According to rev-vdW-DF2//r²SCAN+rVV10, the reaction Mo(PhEt)2 → C16H19Mo* + H* (by C-H scission; Mo(PhEt)2 = bis(ethylbenzene)molybdenum) at a full inhibitor layer of (dimethylamino)trimethylsilane (bound by SiMe3(NMe2) → SiC5H14N* + ½ H2; 2.0 per nm²) on bare (110) face of molybdenum (in-plane cell area 1.54 nm²) (remark: not checked against measurements; an unconfirmed saddle) has a transition-state energy relative to the adsorbed state of 1.36 eV.